{"compound": "LiS3Sb", "space_group": "R3c, No. 161", "system": "V_{S}^×, 30-atom supercell, referenced to the pure elements", "method": "PET-MAD-S 1.6 (machine-learned potential)", "formation enthalpy [eV]": -0.31}
{"compound": "4H-Cu", "system": "(0001) surface plane, film 14.5 angstroms in thickness", "method": "PW91", "electron work function [eV]": 4.85, "measured": "Cu (Fm-3m): work function 4.5 eV (photoelectric)"}
{"compound": "Al2GaInSb4", "space_group": "I-42m, No. 121", "method": "SevenNet-0 (machine-learned potential)", "bulk modulus K [GPa]": 43}
{"compound": "Hf3O8Zr", "space_group": "P1, No. 1", "method": "DFT-HSE06", "remark": "doubtful: it includes the strain energy of another functional's geometry", "HfO2–ZrO2 mixing energy (P21/c endmembers as reference) [meV/atom]": 0.716}
{"compound": "FeCo4", "space_group": "I4/mmm", "method": "EAM (force field)", "remark": "without LO-TO splitting", "highest-frequency Γ mode without LO–TO splitting [cm^-1]": 293}
{"compound": "PtSTe", "system": "atomically thin sheet", "method": "DFT-PBE", "remark": "doubtful", "electron affinity [eV]": 3.90}
{"compound": "cubic O2Zr", "space_group": "Fm-3m, No. 225", "system": "Li_{i}^×, 24-site supercell", "method": "DFT-PBE", "maximum atomic displacement in the host lattice [angstrom]": 0.084}
{"compound": "BeGeAs2", "space_group": "R3m", "system": "(11-20) surface, 3.8 Å film", "method": "revPBE", "electron affinity [eV]": 4.14}
{"compound": "Cd5S2Se2Te", "space_group": "Imm2, No. 44", "system": "(100) surface plane, film 6.4 angstroms in thickness", "method": "DFT-PBEsol", "electron affinity [eV]": 4.06}
{"compound": "AlAs5Ga2In2", "space_group": "Imm2, No. 44", "system": "(100) surface plane, film 4.1 angstroms in thickness", "method": "DFT-PBE", "valence band maximum below the vacuum level [eV]": 4.96}
{"compound": "Nb2SSe3", "system": "atomically thin sheet", "method": "DFT-PBE", "electron work function [eV]": 5.61}
{"compound": "ClHPb", "space_group": "P6_3/mmc, No. 194", "system": "V_{Cl}^×, 24-atom supercell, referenced to the pure elements", "method": "vdW-DF-C09", "remark": "doubtful: it includes the strain energy of another functional's geometry", "formation enthalpy [eV]": 3.56}
{"compound": "IrPt", "system": "slab model of the (010) surface, ≈8 Å thick, Ir → Co substitution at the outermost Ir sites", "method": "DFT-PBEsol", "electron work function [eV]": 5.10}
{"compound": "Ge3Si3N8", "space_group": "Pm", "method": "DFT-PBE", "computed largest E_g near the Fermi energy [eV]": 3.395, "computed gap between the highest occupied and lowest unoccupied levels [eV]": 3.395}
{"compound": "BiClSe", "space_group": "Pnma, No. 62", "system": "(001) surface plane, film 7.8 angstroms in thickness", "method": "HSE06@PBE", "computed band gap E_g [eV]": 2.48}
{"compound": "CdSe2Zn", "space_group": "P3m1, No. 156", "system": "(11-20) surface plane, film 12.4 angstroms in thickness", "method": "PBEsol+D3(BJ)", "valence band maximum below the vacuum level [eV]": 5.70}
{"compound": "alpha-cristobalite SiO2", "space_group": "P41212", "system": "(001) surface, 12.4 Å film", "method": "MACE-MPA-0 (machine-learned potential)", "γ_surf [J/m^2]": 1.89, "measured": "SiO2 (phase not stated): mean surface energy 0.287 J/m² (surface free energy in vacuo)"}
{"compound": "B2CoMnNi2", "space_group": "Fmm2, No. 42", "system": "(110) surface plane, film 3.6 angstroms in thickness", "method": "DFT-PBEsol", "remark": "doubtful", "spin polarisation near the Fermi level [%]": -14.41}
{"compound": "Co2Ge2Y", "space_group": "I4/mmm, No. 139", "system": "(100) surface plane, film 3.9 angstroms in thickness", "method": "DFT-PBEsol", "nearest-neighbor distance averaged over all atoms [angstrom]": 2.393, "film thickness (nucleus to nucleus) [angstrom]": 2.791, "shortest nearest-neighbor distance [angstrom]": 2.334}
{"compound": "Au3S2Se4Y3", "space_group": "R3, No. 146", "method": "DFT-r2SCAN", "E_f [eV per atom]": -1.21}
{"compound": "rutile F2Mg", "space_group": "P4_2/mnm, No. 136", "system": "(001) surface plane, film 6.0 angstroms in thickness", "method": "PW91", "valence band maximum below the vacuum level [eV]": 8.29}
{"compound": "Al3Ga3La2Pt4", "space_group": "P6/mmm, No. 191", "method": "DFT-PBEsol", "DOS near E_F (about ±0.4 eV) [states/eV per atom]": 0.416}
{"compound": "AlGaLi2O4", "space_group": "C222_1, No. 20", "method": "MACE-MPA-0 (machine-learned potential)", "G_H [GPa]": 48.26, "polycrystalline Young's modulus (Hill) [GPa]": 122.5}
{"compound": "AuNiPdSn", "space_group": "P3m1", "system": "(11-20) surface, 8.0 Å film", "method": "DFT-PBE", "remark": "doubtful", "DOS near E_F (about ±0.2 eV) [states/eV per atom]": 0.532}